Computed values

We ran BEEF-vdW on rev-vdW-DF2 geometries on an ordered monolayer of the carboxylic acid C3H6O2 (R-COOH → RCOO* + ½ H2, R = ethyl) on bare (111)-oriented silver surface (molecules packed at 5.56 per nm², 2 to a cell) (remark: this kind of calculation missed its lab check; such changes were mostly too negative) and found that its change in work function on coating is -0.01 eV.

We ran r2SCAN+rVV10 on rev-vdW-DF2 geometries on an ordered monolayer of the thiol C6HF5S (R-SH → RS* + H*, R = pentafluorophenyl, H* on a surface anion) on bare GaN(10-10) (2.43 molecules per nm², 2 per cell) (remark: this kind of calculation missed its lab check; such changes were mostly too negative) and found that its change in work function on coating (the step in the vacuum level, with no band bending) is 0.45 eV.

When an ordered monolayer of the aminosilane C10H16F9NSi (O-H* + R-SiMe2(NMe2) → O-SiMe2R* + HNMe2, R = 1H,1H,2H,2H-perfluorohexyl) on 4H-SiC(0001) with one OH on every top-layer Si atom (molecules packed at 3.05 per nm², 1 to a cell) is calculated with rev-vdW-DF2 (remark: this kind of calculation missed its lab check; on the hexagonally stacked one of this polytype's two terraces; such changes were mostly too negative; the uncoated slab has two close forms, which differ in work function), the change in work function on coating (the step in the vacuum level, with no band bending) is 1.36 eV.

We ran r2SCAN+rVV10 on rev-vdW-DF2 geometries on an ordered monolayer of the thiol C6H6S (R-SH → RS* + H*, R = phenyl, H* on a surface anion) on bare AlN(10-10) surface (molecules packed at 4.32 per nm², 2 to a cell) (remark: this kind of calculation missed its lab check; such changes were mostly too negative) and found that its change in work function on coating (the step in the vacuum level, with no band bending) is -0.23 eV.

When an ordered monolayer of the phosphonic acid C11H26NO3P (R-PO(OH)2 → RPO3H* + ½ H2, R = 11-aminoundecyl) on bare (110)-oriented tungsten surface (molecules packed at 4.72 per nm², 1 to a cell) is calculated with r2SCAN+rVV10 on rev-vdW-DF2 geometries (remark: this kind of calculation missed its lab check; such changes were mostly too negative; its size may be too small, as electrons may leak into the layer), the change in work function on coating is -3.55 eV.

We ran BEEF-vdW on rev-vdW-DF2 geometries on an ordered monolayer of the phosphonic acid C12H27O3P (R-PO(OH)2 → RPO3H* + ½ H2, R = dodecyl) on pristine Ta-terminated θ-TaN (0001) surface (molecules packed at 4.48 per nm², 1 to a cell) (remark: this kind of calculation missed its lab check; such changes were mostly too negative) and found that its change in work function on coating is -3.14 eV.

When an ordered monolayer of the thiol C11H25NS (R-SH → RS* + ½ H2, R = 11-aminoundecyl) on bare TiN(100) surface (molecules packed at 3.74 per nm², 1 to a cell) is calculated with BEEF-vdW on rev-vdW-DF2 geometries (remark: this kind of calculation missed its lab check; such changes were mostly too negative), the change in work function on coating is 1.71 eV.

When an ordered monolayer of the phosphonic acid C18H39O3P (R-PO(OH)2 → RPO3* + H2, R = octadecyl) on bare (111)-oriented platinum surface (molecules packed at 3.75 per nm², 1 to a cell) is calculated with rev-vdW-DF2 (remark: this kind of calculation missed its lab check; such changes were mostly too negative), the change in work function on coating is -1.43 eV.

When an ordered monolayer of the sulfonic acid C18H38O3S (R-SO3H → RSO3* + H*, R = octadecyl, H* on a surface anion) on bare tetragonal SrTiO3(001), TiO2-ended (3.3 molecules per nm², 1 per cell) is calculated with BEEF-vdW on rev-vdW-DF2 geometries (remark: this kind of calculation missed its lab check; such changes were mostly too negative), the change in work function on coating (the step in the vacuum level, with no band bending) is -1.07 eV.

We ran rev-vdW-DF2 on an ordered monolayer of the phosphonic acid C10H6F17O3P (R-PO(OH)2 → RPO3H* + ½ H2, R = 1H,1H,2H,2H-perfluorodecyl) on bare (0001)-oriented rhenium surface (molecules packed at 3.81 per nm², 1 to a cell) (remark: this kind of calculation missed its lab check; such changes were mostly too negative) and found that its change in work function on coating is -0.50 eV.

When an ordered monolayer of the phosphonic acid C6H6F9O3P (R-PO(OH)2 → RPO3H* + ½ H2, R = 1H,1H,2H,2H-perfluorohexyl) on bare (111)-oriented rhodium surface (molecules packed at 3.22 per nm², 2 to a cell) is calculated with optB88-vdW on rev-vdW-DF2 geometries (remark: this kind of calculation missed its lab check; such changes were mostly too negative; noisy by about 0.05 eV), the change in work function on coating is 0.05 eV.

We ran BEEF-vdW on rev-vdW-DF2 geometries on an ordered monolayer of the phosphonic acid C18H39O3P (R-PO(OH)2 → RPO3* + H2, R = octadecyl) on bare (111)-oriented gold surface (molecules packed at 3.92 per nm², 2 to a cell) (remark: this kind of calculation missed its lab check; such changes were mostly too negative; without the herringbone reconstruction) and found that its change in work function on coating is 0.33 eV.